DFT results

1. AlGaGe₂Se₂ (#10): rVV10 formation energy per atom -0.4 eV/atom
2. BrHIY (#186), ultrathin sheet, 4-layer stack: HSE06+D3 (remark: doubtful) electron affinity χ 2.3 eV
3. Fe₃LaTa₂ (#123), (110) surface, slab thickness = 10.7 Å: HSE06 (remark: doubtful) workfunction 3.5 eV
4. Al₂O₄Sn (#40), neutral tin-on-aluminum antisite defect, 42 atoms per supercell: HSE06 calculated largest energy gap near the Fermi level 1.633 eV, calculated energy gap between occupied and unoccupied states 1.633 eV, total spin moment per cell 1 μB, maximum atom-resolved spin moment 0.172 μB
5. HfS2 (Fd-3m): PET-MAD-S 1.6 (machine-learned potential) cell volume per atom 23 Å3/atom
6. CuSb₂Sn (#122), (110) surface, slab thickness = 4.3 Å: r2SCAN (remark: doubtful) DOS within ~0.2 eV of EF 0.661 states/eV per atom
7. InCu3Ga4O8 (Pmm2), neutral Cu vacancy (site 2 of 3), 32-atom cell, from the pure elements: LDA (remark: doubtful: it includes the strain energy of another functional's geometry) formation enthalpy 0.5 eV
8. GeLaPt₂ (#62), (110) surface, slab thickness = 7.7 Å: r2SCAN ⟨dNN⟩ 2.588 Å, vertical distance between the film's topmost and bottommost nuclei 6.027 Å, shortest interatomic distance 2.460 Å
9. Cl₄Cs₂Yb (#139), (100) surface, slab thickness = 10.6 Å: r2SCAN ionisation energy 1.7 eV
10. Al₂NiRh (#225), (110) surface, slab thickness = 16.6 Å: PBEsol DOS within ~0.2 eV of EF 0.547 states/eV per atom
11. AgPdSc (#63), neutral silver-on-palladium antisite defect, 36-site supercell, all Δμ = 0 relative to the elemental phases: HSE06 (remark: doubtful: it includes the strain energy of another functional's geometry) formation enthalpy 1.6 eV
12. ordered Zn₀.₂₅Cd₀.₇₅O₂ (#148): MACE-MPA-0 (machine-learned potential) cell volume per atom 12 Å3/atom
13. Hf5TiC2N4 (P-3m1), neutral N vacancy (site 2 of 2), 36-atom cell, from the pure elements: r2SCAN (remark: doubtful) formation enthalpy 3.5 eV
14. Ti4AlC3 (P63/mmc), Ni substituting for Al, 25% Ni: MVS DOS within ~0.4 eV of EF 0.289 states/eV per atom
15. Ir₅Rh (#38), substitutional silver impurity at the rhodium site, sublattice concentration 1/6: LDA (remark: doubtful: it includes the strain energy of another functional's geometry) substitution energy E_sub 1.3 eV
16. Au4Cu3 (I4/mmm): PBEsol C33 169.7 GPa, C44 70.26 GPa, νH 0.427, isotropic aggregate VP 3.589 km/s, transverse acoustic velocity vT in polycrystalline form 1.283 km/s, elastic Debye temperature θD 177.6 K
17. GeTiZr (#139), (001) surface, slab thickness = 14.8 Å: HISS DOS within ~0.2 eV of EF 0.658 states/eV per atom
18. ZrFe12 (Immm): vdW-DF-C09 DOS within ~0.4 eV of EF 1.110 states/eV per atom, near-EF spin polarization -1.92 %, maximum atom-resolved spin moment 2.483 μB
19. WPt3 (Pmmn): HSE06 DOS within ~0.4 eV of EF 0.435 states/eV per atom
20. O₆Ru₂Sr (#162), substitutional chlorine impurity at the oxygen site, sublattice concentration 1/18: r2SCAN (remark: doubtful: the cells may differ in a second way, such as a distortion that only some of them made, so their differences needn't come from the stated change) substitution energy E_sub -0.8 eV
21. BiIn₂Se₄ (#74), substitutional antimony impurity at the selenium site (next to 1 Bi and 3 In), sublattice concentration 1/16: WC DOS within ~0.4 eV of EF 0.215 states/eV per atom
22. Se₁₀Sn₂Ti₂Zr (#12), ultrathin sheet, layer count 1: r2SCAN+D3(BJ) ⟨dNN⟩ 2.608 Å, thickness between the outermost atoms 3.242 Å, lattice parameter a 3.712 Å, cell length b 32.35 Å
23. HfP₄V₆ (#187): HSE06 DOS within ~0.4 eV of EF 0.562 states/eV per atom
24. Br₆CsLiTe (#149): AM05 calculated electronic band gap 2.7 eV
25. Cu₂GeHgSTe₃ (#8), (010) surface, slab thickness = 12.7 Å: SCAN+rVV10 electron affinity χ 5.0 eV
26. Zr2TiCu (P4/mmm), (110) surface, 6.5 Å film: r2SCAN surface energy σ 1.8 J m⁻²
27. RbAgCdSe2 (I-4m2): HSE06 C44 6.13 GPa, νH 0.310, isotropic aggregate VP 2.638 km/s, transverse acoustic velocity vT in polycrystalline form 1.383 km/s, elastic Debye temperature θD 151.2 K
28. O₆SnSr₂Zr (#14): SevenNet-l3i5+D3(BJ) (machine-learned potential) GH 79.72 GPa, modulus of elasticity (Hill average) 204.1 GPa, νH 0.280, isotropic aggregate VP 6.713 km/s, transverse acoustic velocity vT in polycrystalline form 3.711 km/s, elastic Debye temperature θD 513.2 K
29. C₅NbZr₄ (#166), neutral vacancy on the carbon sublattice (site 2 of 3), 30-site supercell, all Δμ = 0 relative to the elemental phases: SG4 (remark: doubtful: it includes the strain energy of another functional's geometry) formation enthalpy 0.8 eV
30. CdS₂Sn (#186): GAM (remark: doubtful: it includes the strain energy of another functional's geometry) formation energy per atom -0.4 eV/atom
31. Ca₂F₂S, (112̄0)-oriented film, ca. 10 Å thick, in the ordered crystal's own setting: HSE06 ionisation energy 5.2 eV
32. Hf₂NiPdSi₄ (#6), substitutional germanium impurity at the silicon site (site 4 of 4), sublattice concentration 1/16: HSE06 DOS within ~0.4 eV of EF 0.362 states/eV per atom